Within r2SCAN+rVV10, a shorted capacitor of wurtzite Al0.67Sc0.33N (0001) on Pt(111) and under Hf-ended HfN(111) (8 cation planes thick, ordered alloy with zigzag chains of the rarer cation, fcc Pt and rock-salt HfN strained to fit the film, abrupt single-domain model, polarized toward the top interface, at the interface that the polarization points toward) (remark: not checked against measurements) is found to have an areal density of contacts from the film's N to the electrode's Hf of 10.9 per nm², a shortest length of contacts from the film's N to the electrode's Hf of 2.70 Å, a mean length of contacts from the film's N to the electrode's Hf of 2.74 Å, an areal density of contacts from the film's Al to the electrode's Hf of 21.7 per nm², a shortest length of contacts from the film's Al to the electrode's Hf of 2.89 Å and a mean length of contacts from the film's Al to the electrode's Hf of 2.90 Å.